DFT results

At the LDA level, the InGeTe$_2$ (11-20) surface (R-3m) (8.5 Å film) shows a density of states within about 0.2 eV of the Fermi level of 0.251 states/eV per atom.

At the PBEsol level, the ZrPtSi (10-10) surface (P6$_3$mc) (7.3 Å film) shows a density of states within about 0.2 eV of the Fermi level of 0.624 states/eV per atom.